formula; space group; theory; atomic volume [Å3/atom]
PbCu7W8O32; #5; r²SCAN+U; 11.4
Zn7PdTa16O48; #12; r²SCANh; 11.5
V2Re; #139; r²SCAN; 13.5
Ga2Al4CrV4SiO24; #1; r²SCAN; 11.9
Pd4In3Sn; #146; GGA-PBEsol; 17.6
NaZn5S5I; #29; r²SCAN+rVV10; 21.8
Ba3H2Si2O6; #31; r²SCAN+rVV10; 17.2
MnCo2B; #62; r²SCAN; 9.8
Sc3O4F; #9; r²SCAN; 12.3
K16B8O21; #1; HSE; 15.6
SiNCl; #29; r²SCAN+rVV10; 17.3
Pd3Ga2Sn4; #164; r²SCAN; 20.9